Calculated properties

Q: What does HSE06 hybrid DFT give for LaCu3Se3 (P-31m)?
A: The calculated least direct gap is 2.07 eV.

Task: estimate the HSE06 hybrid DFT result for K3SbTe3 (P2_13).
Answer: calculated least direct gap 2.39 eV and calculated band gap with spin-orbit coupling 2.18 eV

Task: estimate the HSE06 hybrid DFT result for Ba4Lu6O13 (Iba2).
Answer: calculated least direct gap 3.79 eV and calculated band gap with spin-orbit coupling 3.71 eV

Q: What does HSE06 hybrid DFT give for Mg2ZnSe2S (P2_1)?
A: The calculated least direct gap is 3.57 eV.